The (010) surface of HoNbO4 (C2/c) (ending in 2 O over Ho) was studied in r²SCAN, where its surface energy per unit area equals 0.8 J/m^2.
the Co7Ga(110) surface (Fm-3m) (a half-occupied layer of Co termination above Co3Ga) was studied in r²SCAN, where its surface energy per unit area equals 2.4 J/m^2.
Within r²SCAN, the (10-11) surface of Ba3(AsO4)2 (R-3m) (ending in half a plane of Ba over Ba and O) is found to have a surface energy per unit area of 0.7 J/m^2.
Within r²SCAN, the (100) surface of YO(OH) (P21/m) (ending in H over 2 O) is found to have a surface energy per unit area of 0.7 J/m^2.
the Cu2NiF5(001) surface (Cmcm) (Cu termination above F) was studied in r²SCAN, where its surface energy per unit area equals 0.3 J/m^2.
the SrSn3Se4(201) surface (Cmmm) (SrSn3Se4 termination above SrSn3Se4) was studied in r2SCAN+rVV10, where its surface energy per unit area equals 0.3 J/m^2.
the SrBeF4(11-1) surface (P21/c) (F (out of 3 F) termination above 2 F (out of 3 F) and Sr) was studied in r²SCAN, where its surface energy per unit area equals 0.5 J/m^2.
Within r2SCAN+U, the BaCrF5(010) surface (P212121) (a half-occupied layer of F termination above BaCrF, F, a half-occupied layer of F and F) is found to have a surface energy per unit area of 0.7 J/m^2.